[DFT-HSE06] HfSi6CGe6 (Cm) (remark: doubtful: it includes the strain energy of another functional's geometry): formation energy per atom = 0.23 eV per atom